Simulation summary

formula  case  theory  remark  energy of reactive adsorption from the gas phase, negative for exothermic adsorption [eV]
Ta(NMe2)5 adsorbed on bare RuAl(110)  coverage 1.00 per nm², reacted: split into TaC8H24N4 (on Al and Ru), C2H5N (on Al and Ru) and H (on Ru), 1 Ta-N and 1 C-H bonds opened  vdW-DF2  the same calculation in r2SCAN+rVV10 missed its lab check; other products may be lower  -0.64